Ba2Sn (space group Fm-3m) | HSE06 | formation energy per atom: -0.7 eV/atom
Rb2ZrSnTe4 (space group Ama2) | r2SCAN+rVV10 | formation energy per atom: -0.9 eV/atom